Calculated properties

Within LDA against the same structure relaxed again, HfZrN2 (R-3m) (compare: structure) is found to have a LDA energy relative to the lower-energy structure reported for its trial of 25 meV per atom.